Calculated properties

Formula & System & Functional & Remark & Largest force drawing Cl back toward the surface [eV/Å] & Cl rise at F$_{max}$ [Å] & Ejection angle from the surface normal as the Cl clears the surface [degrees] & Lateral KE of the ejected Cl as it comes clear [eV] & Kinetic energy in the slab upon escape of the chlorine atom [eV] & max. displacement in the slab as the Cl gets clear [Å] \\
\hline
chlorinated HfO$_{2}$(-111) (monoclinic) with 2.3 terminal Cl and 6.9 bridging Cl per square nanometre & recoil ejection of Cl from the surface, 5.999 eV Cl recoil perpendicular to and away from the surface, site 0.47 Å below the outermost atom, 3 Cl–Hf surface bonds, cell area 1.31 nm², 0 K, one run & r2SCAN molecular dynamics & the fragment may still share charge with the slab where its flight was stopped & 2.30 & 0.79 & 14 & 0.08 & 0.33 & 0.68 \\